DFT results

crystal  space group  theory  remark  top zone-centre optical mode [1/cm]
Mg₄STe₃  Amm2  PBEsol  without LO-TO splitting  304